First-principles data

formula; case; functional; remark; result
SiO2/strained-Si0.75Ge0.25(110) (in-plane lattice constant of Si); "O atom (bonded to 1 P at 1.59 Å and 1 Si at 1.60 Å with an angle of 159°; bonded to the added P; 3.9 Å into the amorphous SiO2 from the interface) at a Si dangling bond (backed by three O) with P in place of the Si (charge 0; 4.3 Å into the amorphous SiO2 from the interface) in a stack"; HSE06 ΔSCF; "atoms' shifts narrowly missed their lab check; one small model of the interface"; defect-induced shift in the O 1s binding energy of the same atom 0.00 eV
elementary step SiH3Cl* → SiH2Cl* + H* on CoSi(100) (Co/Si termination, PF3 precoverage 4.3 nm⁻²); lateral cell area: 1.17 nm²; rev-vdW-DF2; this method missed its lab check on clean surfaces' barriers; "transition-state energy relative to the separately adsorbed products 0.13 eV; ETS relative to the gas-phase reactant -0.98 eV; transition-state destabilization relative to the clean surface, both energies referenced to the gas (positive = less stable) 0.25 eV"